Calculated properties

1. non-crystalline Ga-Zn oxide of metal composition Ga:Zn = 1:1, Zn atom (bonded to 4 O; 3.98 Å from the defect) at interstitial H (charge -1; as H on metal; nearest metals Zn at 1.7 Å, Zn at 1.7 Å, Zn at 2.8 Å, Zn at 3.1 Å and Ga at 3.2 Å): r²SCAN (remark: such values missed their lab check; a learned potential made the glass; usually not the lowest form at this charge; the sign means little, as η is near 1) ⁶⁷Zn quadrupole coupling C_Q (eQV_zz/h) 17.9 MHz, EFG tensor asymmetry 0.93
2. non-crystalline In-Zn oxide of metal composition In:Zn = 1:5, Zn atom (neighbours O at 2.00, 2.02 and 2.08 Å; H at 1.67 Å; nearest metal Zn at 2.58 Å; 1.67 Å from the defect) at an O vacancy holding one H (charge -1; as H on metal; the missing O was bonded to 4 Zn; nearest metals Zn at 1.7 Å, Zn at 1.8 Å, Zn at 1.9 Å, Zn at 2.1 Å and Zn at 3.2 Å): r²SCAN (remark: such values missed their lab check; a learned potential made the glass; it may ionize in a larger cell; metals trap two of the electrons, and in HSE06 such forms are almost never as stable as charge +1) ⁶⁷Zn quadrupole coupling C_Q (eQV_zz/h) -9.3 MHz, EFG tensor asymmetry 0.40